Relaxed structures from a DFT study of In on Si's site next to S on Si's site in Si (Fd-3m)

They can include metastable forms and reference structures, such as a clean host or a free molecule. Learned potentials proposed many of the starting structures, and made any amorphous part.

A periodic cell (InSSi254, net moment 1 μB), relaxed in DD-r2SCAN (8.5% exact exchange):
256
Lattice="-10.8755 10.8755 10.8755 10.8755 -10.8755 10.8755 10.8755 10.8755 -10.8755" pbc="T T T"
Si 10.874 8.156 -8.157
Si 8.157 10.875 -8.156
Si 9.516 6.796 -6.798
Si 14.951 6.797 -6.795
Si 6.798 9.518 -6.798
Si 10.875 5.439 -5.439
Si 16.309 5.435 -5.435
Si 8.156 8.159 -5.439
Si 5.488 10.892 -5.397
Si 9.511 4.082 -4.083
Si 14.952 4.076 -4.073
Si 6.792 6.802 -4.082
Si 12.233 6.804 -4.084
Si 4.085 9.541 -4.078
Si 9.516 9.517 -4.077
Si 6.833 12.238 -4.04
Si 4.08 14.991 -4.04
Si 10.869 2.723 -2.724
Si 16.305 2.712 -2.709
Si 2.722 5.43 -2.711
Si 8.151 5.441 -2.722
Si 13.591 5.448 -2.729
Si 5.429 8.157 -2.722
Si 10.875 8.158 -2.72
Si 2.723 10.88 -2.707
Si 8.179 10.876 -2.694
Si 5.443 13.601 -2.711
Si 2.718 16.337 -2.694
Si 4.075 1.36 -1.361
Si 20.386 1.359 -1.356
Si 1.355 4.074 -1.355
Si 6.789 4.083 -1.364
Si 12.232 4.094 -1.375
Si 17.667 4.073 -1.354
Si 4.074 6.8 -1.358
Si 9.511 6.802 -1.362
Si 14.952 6.793 -1.356
Si 1.359 9.517 -1.355
Si 6.795 9.519 -1.358
Si 4.084 12.242 -1.352
Si 1.361 14.953 -1.359
Si 14.944 1.351 -1.346
Si 5.434 0.001 -0.001
Si 21.748 0 0
Si 2.717 2.717 0.002
Si 8.148 2.725 -0.006
Si 13.571 2.731 -0.012
Si 19.021 2.712 0.008
Si -0.003 5.435 0.003
Si 5.433 5.442 0
Si 10.869 5.443 -0.003
Si 16.305 5.428 0.008
Si 2.716 8.157 0.003
Si 8.152 8.159 0
Si 13.593 8.155 0
Si -0.001 10.874 0.003
Si 5.438 10.877 0.003
Si 2.719 13.596 0.003
Si 0.001 16.31 0
Si 12.096 1.442 1.277
Si 4.076 -1.354 1.364
Si 9.515 -1.334 1.352
Si 1.356 1.359 1.36
Si 6.79 1.366 1.353
Si 17.658 1.351 1.369
Si 4.075 4.08 1.359
Si 9.477 4.115 1.357
Si 14.944 4.065 1.369
Si 1.356 6.797 1.361
Si 6.78 6.813 1.359
Si 12.232 6.797 1.359
Si -1.361 9.514 1.361
Si 4.073 9.521 1.361
Si 9.515 9.516 1.361
Si 1.363 12.231 1.361
Si 6.798 12.236 1.362
Si -1.345 14.938 1.359
Si 4.078 14.956 1.362
Si 1.358 17.672 1.361
Si -1.361 20.39 1.359
Si 5.434 -2.718 2.721
Si 2.715 0.001 2.718
Si 8.145 0.005 2.715
In 13.632 0.038 2.681
Si -0.003 2.719 2.719
Si 5.434 2.72 2.718
Si 16.324 2.731 2.741
Si 10.834 2.769 2.703
Si -2.71 5.448 2.722
Si 2.717 5.438 2.72
Si 13.593 5.44 2.719
Si 8.131 5.461 2.719
Si 0.003 8.161 2.721
Si 5.428 8.165 2.721
Si 10.874 8.156 2.719
Si -2.72 10.875 2.72
Si 2.719 10.877 2.722
Si 8.156 10.875 2.72
Si 0.008 13.585 2.721
Si 5.435 13.592 2.72
Si -2.696 16.289 2.719
Si 2.718 16.314 2.72
Si 1.357 -1.357 4.077
Si 6.793 -1.359 4.078
Si -1.361 1.361 4.081
Si 4.076 1.356 4.074
Si 9.516 1.366 4.054
Si -4.064 4.094 4.081
Si 1.357 4.078 4.078
Si 6.796 4.077 4.076
Si 12.235 4.08 4.077
Si -1.354 6.804 4.079
Si 4.077 6.797 4.079
Si 9.514 6.798 4.078
Si 1.36 9.518 4.08
Si 6.795 9.517 4.08
Si -1.361 12.234 4.079
Si 4.077 12.235 4.081
Si 9.515 12.234 4.081
Si 6.792 14.949 4.082
Si 1.359 14.953 4.08
S 12.086 -1.507 4.227
Si 15.036 1.442 4.216
Si 16.304 -5.433 5.438
Si 2.716 -2.715 5.434
Si 8.149 -2.72 5.44
Si -0.001 0 5.439
Si 5.434 -0.001 5.438
Si -2.715 2.723 5.444
Si 2.716 2.71 5.429
Si 8.16 2.711 5.438
Si -5.435 5.443 5.444
Si 0 5.439 5.438
Si 5.437 5.434 5.436
Si 10.876 5.438 5.436
Si -2.718 8.158 5.438
Si 2.718 8.156 5.439
Si 8.157 8.157 5.437
Si -0.002 10.876 5.439
Si 5.437 10.876 5.44
Si -2.724 13.595 5.436
Si 2.718 13.595 5.44
Si 8.153 13.592 5.44
Si 13.644 -2.783 5.504
Si 10.811 0.05 5.503
Si 13.609 2.77 5.479
Si 9.511 -6.801 6.802
Si 6.792 -4.082 6.802
Si 12.223 -4.097 6.817
Si 4.076 -1.361 6.798
Si 9.496 -1.37 6.817
Si 1.358 1.359 6.798
Si 6.795 1.356 6.795
Si 12.259 1.366 6.798
Si -1.356 4.082 6.801
Si 4.078 4.062 6.782
Si 9.519 4.074 6.793
Si -4.076 6.802 6.801
Si 1.359 6.796 6.796
Si 6.799 6.793 6.793
Si 12.235 6.799 6.799
Si -6.799 9.516 6.798
Si -1.362 9.517 6.796
Si 4.078 9.514 6.798
Si 9.521 9.516 6.791
Si -4.096 12.236 6.782
Si 1.356 12.236 6.798
Si 6.794 12.234 6.802
Si 2.718 5.413 8.133
Si -2.745 10.876 8.133
Si 8.166 10.873 8.147
Si 10.872 -8.159 8.16
Si 8.152 -5.441 8.161
Si 5.434 -2.721 8.16
Si 10.873 -2.72 8.164
Si 2.718 -0.001 8.157
Si 8.148 0.004 8.165
Si 0.001 2.719 8.161
Si 5.438 2.715 8.153
Si 10.874 2.711 8.153
Si -2.716 5.441 8.161
Si 8.159 5.434 8.154
Si -5.439 8.159 8.161
Si 0.001 8.159 8.157
Si 5.441 8.151 8.152
Si 10.876 8.157 8.156
Si -8.159 10.875 8.157
Si 2.718 10.875 8.155
Si -5.443 13.595 8.153
Si 9.511 -4.082 9.52
Si 1.359 -1.36 9.517
Si 6.792 -1.363 9.521
Si -1.345 1.36 9.533
Si 4.078 1.357 9.515
Si 9.518 1.356 9.517
Si -4.075 4.083 9.524
Si 1.361 4.078 9.518
Si 6.801 4.071 9.512
Si -6.797 6.813 9.533
Si -1.356 6.802 9.521
Si 4.08 6.76 9.48
Si 9.52 6.793 9.513
Si -9.518 9.517 9.517
Si -4.08 9.519 9.517
Si 1.36 9.518 9.515
Si 6.812 9.514 9.501
Si -1.398 12.238 9.48
Si 2.734 8.116 10.825
Si -0.042 10.891 10.825
Si 8.153 -2.721 10.879
Si 0.008 -0.002 10.885
Si 5.435 -0.001 10.878
Si -2.716 2.72 10.88
Si 2.719 2.716 10.875
Si 8.159 2.715 10.875
Si -5.438 5.442 10.88
Si -0.001 5.442 10.883
Si 5.443 5.431 10.87
Si -8.16 8.165 10.885
Si -2.717 8.157 10.883
Si 8.161 8.151 10.872
Si 5.448 10.854 10.864
Si 9.51 -6.8 12.236
Si 6.793 -4.083 12.236
Si 4.077 -1.362 12.235
Si 1.363 1.359 12.239
Si 6.798 1.357 12.235
Si -1.357 4.078 12.239
Si 4.084 4.072 12.229
Si -4.08 6.8 12.239
Si 1.383 6.797 12.228
Si 6.833 6.76 12.233
Si 4.16 9.379 12.153
Si -0.067 8.091 13.542
Si 5.437 -2.721 13.595
Si 2.719 -0.003 13.594
Si -0.001 2.716 13.596
Si 5.438 2.716 13.594
Si -2.728 5.43 13.591
Si 2.722 5.427 13.59
Si 5.487 8.116 13.579
Si 4.073 1.359 14.949
Si 4.083 6.798 14.929
Si 4.078 -4.078 14.956
Si 1.36 -1.361 14.952
Si 6.795 -1.36 14.953
Si 1.359 4.075 14.954
Si 6.794 4.078 14.951
Si -1.38 6.778 14.965
Si 2.718 -2.719 16.314
Si 0.003 -0.002 16.31
Si 5.428 -0.002 16.305
Si 2.716 2.716 16.313
Si -0.003 5.431 16.315
Si 1.356 1.358 17.674
Si 4.074 4.078 17.67

A periodic cell (InSSi254, charge +1), relaxed in r2SCAN:
256
Lattice="-10.8885 10.8885 10.8885 10.8885 -10.8885 10.8885 10.8885 10.8885 -10.8885" pbc="T T T"
Si 9.527 9.528 -9.528
Si 10.895 8.174 -8.169
Si 8.166 10.886 -8.166
Si 9.543 6.821 -6.803
Si 6.809 9.527 -6.801
Si 9.524 12.25 -6.807
Si 13.61 8.165 -5.451
Si 10.89 5.447 -5.444
Si 5.447 5.451 -5.439
Si 8.175 8.168 -5.437
Si 8.163 13.61 -5.447
Si 4.084 4.105 -4.061
Si 9.533 4.088 -4.078
Si 6.808 6.811 -4.079
Si 12.252 6.808 -4.086
Si 4.081 9.526 -4.083
Si 9.535 9.533 -4.074
Si 6.788 12.251 -4.1
Si 5.447 2.727 -2.715
Si 10.89 2.722 -2.719
Si 8.168 5.447 -2.719
Si 13.602 5.435 -2.731
Si 2.722 5.458 -2.708
Si 5.442 8.168 -2.72
Si 10.901 8.16 -2.709
Si 2.723 10.889 -2.723
Si 8.14 10.89 -2.744
Si 5.442 13.618 -2.731
Si 2.719 16.31 -2.697
Si 4.084 1.363 -1.359
Si 1.362 4.08 -1.364
Si 6.808 4.087 -1.355
Si 12.252 4.08 -1.358
Si 17.703 4.071 -1.371
Si 4.083 6.814 -1.352
Si 9.526 6.811 -1.355
Si 1.364 9.526 -1.362
Si 6.801 9.529 -1.362
Si 4.082 12.253 -1.365
Si 9.487 12.254 -1.399
Si 6.799 14.976 -1.365
Si 4.08 17.692 -1.357
Si 1.358 20.413 -1.359
Si 9.543 1.363 -1.345
Si 1.358 14.955 -1.345
Si 13.604 8.113 -0.053
Si -0.002 0 0
Si 5.445 0.003 0.001
Si 10.896 -0.003 0.008
Si 16.325 -0.003 0.007
Si 2.721 2.722 0
Si 8.175 2.729 0.002
Si 13.61 2.715 -0.001
Si 19.058 2.716 0
Si 0.005 5.44 0
Si 5.442 5.446 0.002
Si 16.336 5.42 -0.004
Si 10.901 5.457 -0.006
Si 2.724 8.172 0.007
Si 8.161 8.169 0.003
Si 0.006 10.888 -0.001
Si 5.443 10.892 -0.002
Si 10.832 10.906 -0.036
Si 2.724 13.602 0.008
Si 8.159 13.615 -0.004
Si 2.718 19.053 0.001
Si 4.078 -1.357 1.359
Si 9.527 -1.362 1.362
Si 14.967 -1.363 1.365
Si 1.358 1.363 1.359
Si 6.809 1.365 1.361
Si 12.251 1.358 1.367
Si 17.694 1.357 1.36
Si 4.081 4.082 1.361
Si 9.535 4.092 1.367
Si 14.972 4.07 1.36
Si 1.364 6.804 1.36
Si 6.801 6.804 1.363
Si 12.252 6.813 1.399
Si -1.349 9.526 1.36
Si 4.084 9.531 1.365
Si 9.52 9.53 1.364
Si 1.363 12.247 1.367
Si 6.803 12.251 1.359
Si 4.083 14.971 1.362
Si 1.356 17.689 1.361
Si 5.437 -2.716 2.72
Si 10.887 -2.723 2.722
Si 16.333 -2.722 2.726
Si 2.718 0.003 2.719
Si 8.166 0 2.72
Si 13.607 -0.003 2.725
Si 0 2.721 2.723
Si 5.435 2.714 2.72
Si 10.887 2.719 2.723
Si 16.333 2.715 2.722
Si -2.714 5.435 2.73
Si 2.723 5.443 2.723
Si 8.14 5.422 2.724
Si 13.608 5.423 2.724
Si 10.832 8.13 2.74
Si 0.006 8.165 2.722
Si 5.443 8.164 2.726
Si -2.702 10.889 2.724
Si 2.724 10.891 2.725
Si 8.16 10.89 2.724
Si 0.002 13.611 2.723
Si 5.444 13.611 2.722
Si 2.721 16.332 2.72
Si -2.701 16.358 2.724
Si 14.973 -4.082 4.086
Si 1.363 -1.356 4.08
Si 6.806 -1.363 4.079
Si 12.247 -1.364 4.085
Si 4.077 1.358 4.08
Si 9.524 1.359 4.084
Si 14.965 1.358 4.081
Si 1.359 4.085 4.081
Si 6.788 4.066 4.085
Si 12.24 4.076 4.092
Si 17.69 4.08 4.08
Si -1.359 6.808 4.08
Si 4.082 6.801 4.087
Si 9.487 6.767 4.088
Si 14.933 6.813 4.08
Si 1.363 9.532 4.081
Si 6.803 9.525 4.086
Si -1.355 12.258 4.092
Si 4.085 12.251 4.085
Si -4.046 15.01 4.088
Si 1.362 14.974 4.084
Si 12.15 9.386 4.182
Si 8.169 -2.723 5.438
Si 13.61 -2.723 5.445
Si -0.002 0 5.442
Si 5.445 0 5.437
Si 10.888 0.001 5.444
Si 16.324 -0.003 5.436
Si 2.721 2.723 5.442
Si 8.163 2.719 5.445
Si 13.609 2.719 5.445
Si -0.001 5.447 5.442
Si -2.736 8.16 5.431
Si 2.724 8.174 5.436
Si 8.159 8.162 5.449
Si 0.001 10.889 5.445
Si 5.444 10.888 5.445
Si 2.72 13.61 5.444
Si 5.444 16.328 5.438
Si 5.442 5.434 5.452
Si 10.88 5.438 5.452
Si 13.592 8.13 5.5
Si -5.409 10.906 5.5
Si 10.865 10.872 5.467
Si -2.717 13.618 5.452
Si 6.814 -4.093 6.793
Si 12.251 -4.087 6.802
Si 4.083 -1.362 6.793
Si 9.53 -1.366 6.802
Si 1.351 1.37 6.798
Si 6.801 1.357 6.803
Si 12.248 1.359 6.808
Si -1.367 4.088 6.799
Si 4.076 4.075 6.815
Si 9.521 4.076 6.811
Si 14.964 4.092 6.797
Si -4.09 6.811 6.806
Si 1.358 6.821 6.789
Si 6.799 6.801 6.81
Si 12.244 6.767 6.844
Si -6.809 9.53 6.812
Si -1.371 9.533 6.797
Si 4.083 9.528 6.805
Si 9.505 9.525 6.827
Si 6.808 12.247 6.802
Si -4.046 12.254 6.844
Si 1.362 12.25 6.808
Si 4.087 14.968 6.802
Si 5.448 -2.727 8.142
Si 2.72 0.001 8.145
Si 2.719 5.469 8.144
Si 8.172 -5.451 8.16
Si 10.894 -2.723 8.163
Si 8.175 0.007 8.157
Si -0.008 2.729 8.161
Si 5.45 2.708 8.179
Si 10.887 2.719 8.169
Si -2.726 5.447 8.164
Si 8.163 5.441 8.169
Si -5.448 8.169 8.171
Si -0.008 8.168 8.157
Si 5.441 8.167 8.169
Si 10.882 8.162 8.173
Si -8.169 10.89 8.172
Si -2.701 10.89 8.192
Si 2.721 10.886 8.166
Si 8.151 10.887 8.181
Si 5.444 13.604 8.163
Si 4.112 -4.11 9.501
Si 9.538 -4.093 9.518
Si 6.831 -1.391 9.501
Si 1.364 -1.324 9.536
Si 4.045 1.357 9.536
Si 9.529 1.357 9.53
Si 1.355 4.122 9.49
Si 6.799 4.083 9.533
Si -1.366 6.811 9.524
Si 4.08 6.808 9.526
Si 9.522 6.801 9.533
Si -4.083 9.529 9.531
Si 1.356 9.527 9.523
Si 6.795 9.527 9.537
Si 4.083 12.245 9.526
Si 5.496 0.006 10.836
Si 8.19 -2.727 10.884
Si 8.153 2.708 10.882
Si 2.704 2.778 10.852
Si -5.447 5.446 10.89
Si 5.44 5.448 10.892
Si 10.88 5.434 10.89
Si -0.006 5.451 10.885
Si -2.725 8.168 10.89
Si 2.718 8.167 10.887
Si 8.163 8.167 10.891
S 4.208 -1.487 12.124
Si 1.261 1.46 12.109
Si 9.53 -6.809 12.245
Si 6.831 -4.11 12.22
Si -1.384 4.105 12.248
Si -4.093 6.814 12.249
Si 1.358 6.807 12.248
Si 6.796 1.357 12.287
Si 4.079 4.09 12.253
Si 9.517 4.075 12.256
Si 6.806 6.808 12.252
Si 5.496 -2.775 13.617
Si -0.023 2.744 13.595
Si 5.48 2.778 13.628
Si 2.719 5.449 13.613
Si -2.737 5.458 13.61
In 2.634 0.087 13.698
Si 6.796 -1.324 14.968
Si -1.354 1.354 14.965
Si -4.081 4.08 14.969
Si 1.367 4.075 14.965
Si -6.805 6.804 14.968
Si -1.359 6.801 14.969
Si 4.223 1.46 15.071
Si 5.45 -5.432 16.32
Si -2.717 2.716 16.327
Si 0.005 5.437 16.327
Si 2.737 2.744 16.355
Si 1.367 1.354 17.686
Si -1.356 4.076 17.687
Si 0.005 2.716 19.049
Si -1.359 1.358 20.412

A periodic cell (InSSi254, net moment 1 μB), relaxed in r2SCAN:
256
Lattice="-10.8885 10.8885 10.8885 10.8885 -10.8885 10.8885 10.8885 10.8885 -10.8885" pbc="T T T"
Si 10.887 8.166 -8.167
Si 8.167 10.888 -8.166
Si 9.528 6.804 -6.806
Si 14.969 6.805 -6.803
Si 6.806 9.529 -6.806
Si 10.888 5.446 -5.445
Si 16.329 5.441 -5.442
Si 8.166 8.168 -5.446
Si 5.494 10.905 -5.403
Si 9.522 4.087 -4.088
Si 14.97 4.081 -4.078
Si 6.8 6.81 -4.087
Si 12.248 6.812 -4.089
Si 9.528 9.529 -4.081
Si 4.089 9.553 -4.083
Si 6.841 12.252 -4.045
Si 4.085 15.009 -4.045
Si 10.882 2.726 -2.727
Si 16.325 2.715 -2.712
Si 2.725 5.436 -2.714
Si 8.161 5.448 -2.725
Si 13.607 5.455 -2.732
Si 5.435 8.166 -2.726
Si 10.888 8.168 -2.723
Si 2.726 10.893 -2.711
Si 8.189 10.889 -2.697
Si 5.449 13.617 -2.714
Si 2.721 16.357 -2.697
Si 4.08 1.362 -1.362
Si 20.41 1.36 -1.358
Si 1.357 4.079 -1.356
Si 6.797 4.088 -1.365
Si 12.246 4.099 -1.377
Si 17.687 4.078 -1.355
Si 4.078 6.808 -1.36
Si 9.522 6.81 -1.364
Si 14.97 6.801 -1.358
Si 1.361 9.528 -1.357
Si 6.803 9.531 -1.361
Si 4.089 12.256 -1.354
Si 1.363 14.97 -1.361
Si 14.962 1.352 -1.348
Si 5.44 0.001 -0.001
Si 21.774 0 0
Si 2.72 2.72 0.002
Si 8.158 2.728 -0.006
Si 13.588 2.735 -0.012
Si 19.044 2.715 0.008
Si -0.003 5.441 0.004
Si 5.439 5.448 0
Si 10.882 5.449 -0.003
Si 16.324 5.434 0.008
Si 2.72 8.167 0.004
Si 8.161 8.169 0
Si 13.61 8.165 0
Si -0.001 10.887 0.004
Si 5.445 10.89 0.003
Si 2.722 13.612 0.003
Si 0.001 16.329 0
Si 12.11 1.445 1.277
Si 4.081 -1.356 1.365
Si 9.527 -1.336 1.355
Si 1.357 1.361 1.361
Si 6.798 1.368 1.355
Si 17.68 1.352 1.37
Si 4.08 4.085 1.361
Si 9.488 4.12 1.359
Si 14.962 4.07 1.37
Si 1.358 6.805 1.363
Si 6.788 6.821 1.361
Si 12.246 6.805 1.36
Si -1.363 9.525 1.363
Si 4.078 9.533 1.363
Si 9.526 9.527 1.362
Si 1.365 12.246 1.363
Si 6.806 12.25 1.364
Si -1.347 14.955 1.361
Si 4.083 14.974 1.364
Si 1.36 17.693 1.362
Si -1.362 20.414 1.36
Si 5.44 -2.722 2.724
Si 2.718 0.001 2.721
Si 8.154 0.005 2.718
In 13.651 0.041 2.681
Si -0.003 2.722 2.723
Si 5.44 2.723 2.721
Si 16.344 2.735 2.744
Si 10.847 2.773 2.706
Si 2.72 5.445 2.723
Si 13.609 5.446 2.723
Si -2.713 5.455 2.725
Si 8.141 5.468 2.722
Si 0.003 8.171 2.724
Si 5.434 8.175 2.724
Si 10.887 8.166 2.722
Si -2.723 10.888 2.723
Si 2.722 10.89 2.725
Si 8.166 10.888 2.724
Si 0.008 13.601 2.724
Si 5.441 13.609 2.723
Si -2.699 16.308 2.722
Si 2.721 16.333 2.724
Si 1.358 -1.359 4.081
Si 6.8 -1.36 4.083
Si -1.362 1.362 4.086
Si 4.081 1.357 4.079
Si 9.527 1.367 4.058
Si -4.068 4.099 4.086
Si 1.359 4.082 4.083
Si 6.804 4.081 4.08
Si 12.25 4.085 4.082
Si -1.356 6.812 4.084
Si 4.082 6.805 4.084
Si 9.525 6.807 4.082
Si 1.362 9.53 4.085
Si 6.804 9.528 4.085
Si -1.363 12.249 4.084
Si 4.082 12.25 4.086
Si 9.526 12.248 4.086
Si 1.361 14.971 4.085
Si 6.8 14.967 4.087
S 12.102 -1.508 4.231
Si 15.055 1.445 4.222
Si 16.323 -5.44 5.445
Si 2.719 -2.718 5.44
Si 8.158 -2.724 5.447
Si -0.001 0.001 5.445
Si 5.44 -0.001 5.444
Si 2.719 2.713 5.436
Si 8.17 2.714 5.445
Si 0 5.446 5.445
Si 5.444 5.44 5.442
Si 10.889 5.445 5.443
Si -2.722 8.168 5.444
Si 2.722 8.166 5.445
Si 8.167 8.167 5.443
Si -0.002 10.889 5.445
Si 5.443 10.889 5.446
Si -2.727 13.611 5.442
Si 2.721 13.611 5.446
Si 8.162 13.608 5.447
Si 13.659 -2.787 5.511
Si 10.822 0.049 5.511
Si -2.718 2.726 5.45
Si 13.626 2.773 5.485
Si -5.441 5.449 5.45
Si 9.522 -6.809 6.81
Si 6.8 -4.087 6.81
Si 12.237 -4.103 6.826
Si 4.081 -1.363 6.806
Si 9.506 -1.373 6.826
Si 1.36 1.36 6.806
Si 6.803 1.357 6.803
Si 12.274 1.368 6.805
Si -1.358 4.087 6.81
Si 4.083 4.067 6.79
Si 9.531 4.079 6.801
Si -4.081 6.81 6.81
Si 1.361 6.804 6.804
Si 6.807 6.801 6.801
Si 12.25 6.807 6.807
Si -6.807 9.527 6.806
Si -1.364 9.529 6.804
Si 4.083 9.525 6.806
Si 9.533 9.527 6.799
Si 6.802 12.249 6.81
Si -4.101 12.251 6.79
Si 1.358 12.251 6.806
Si 2.721 5.42 8.143
Si -2.748 10.889 8.143
Si 10.885 -8.169 8.17
Si 8.161 -5.448 8.171
Si 5.44 -2.724 8.17
Si 10.885 -2.724 8.175
Si 2.721 -0.001 8.167
Si 8.157 0.004 8.175
Si 0.001 2.723 8.171
Si 5.444 2.718 8.163
Si 10.887 2.714 8.163
Si -2.72 5.448 8.171
Si 8.169 5.44 8.163
Si -5.445 8.169 8.171
Si 0.001 8.168 8.166
Si 5.447 8.161 8.162
Si 10.889 8.167 8.165
Si -8.168 10.888 8.166
Si 2.721 10.888 8.165
Si 8.176 10.886 8.156
Si -5.45 13.611 8.163
Si 9.522 -4.088 9.532
Si 1.361 -1.362 9.529
Si 6.8 -1.364 9.532
Si -1.347 1.362 9.544
Si 4.083 1.359 9.526
Si 9.529 1.357 9.529
Si -4.079 4.088 9.535
Si 1.363 4.083 9.529
Si 6.809 4.076 9.523
Si -6.805 6.821 9.544
Si -1.358 6.81 9.532
Si 4.085 6.767 9.491
Si 9.531 6.801 9.525
Si -9.529 9.529 9.529
Si -4.085 9.531 9.529
Si 1.361 9.529 9.526
Si 6.82 9.525 9.512
Si -1.4 12.252 9.491
Si 2.737 8.126 10.838
Si -0.042 10.905 10.838
Si 8.162 -2.724 10.892
Si 0.008 -0.002 10.898
Si 5.441 -0.001 10.891
Si -2.719 2.723 10.893
Si 2.722 2.719 10.888
Si 8.169 2.718 10.888
Si -5.444 5.448 10.893
Si -0.002 5.449 10.897
Si 5.449 5.437 10.883
Si -8.169 8.175 10.898
Si -2.719 8.166 10.896
Si 8.17 8.161 10.885
Si 5.456 10.867 10.876
Si 4.082 -1.364 12.25
Si 6.806 1.359 12.249
Si 4.088 4.077 12.243
Si 1.385 6.806 12.243
Si 6.841 6.767 12.247
Si 4.166 9.389 12.166
Si 9.522 -6.808 12.251
Si 6.801 -4.088 12.251
Si 1.365 1.36 12.254
Si -1.359 4.082 12.254
Si -4.085 6.808 12.254
Si 5.443 -2.724 13.611
Si 2.722 -0.003 13.61
Si -0.001 2.719 13.612
Si 5.444 2.719 13.61
Si -2.731 5.436 13.607
Si 2.725 5.434 13.606
Si -0.068 8.1 13.56
Si 5.494 8.126 13.595
Si 4.088 6.806 14.947
Si 4.083 -4.083 14.974
Si 1.362 -1.363 14.97
Si 6.803 -1.362 14.971
Si 4.078 1.36 14.967
Si 1.361 4.08 14.971
Si 6.802 4.083 14.969
Si -1.382 6.785 14.984
Si 2.721 -2.722 16.334
Si 0.003 -0.002 16.329
Si 5.434 -0.002 16.324
Si 2.72 2.719 16.333
Si -0.003 5.437 16.335
Si 1.358 1.36 17.695
Si 4.078 4.082 17.691
